Computed values

crystal  space group  case  functional  DOS within ~0.4 eV of EF [states/eV per atom]
Ti3Zr2C2N3  C2/m  Hf_Zr center, with 25% hafnium  vdW-DF-C09  0.320